DFT results

PBEsol gives Hf₃TiO₈ (P2/m) (keeping the Hf₃ZrO₈ lattice) a theoretical band gap of 2.16 eV.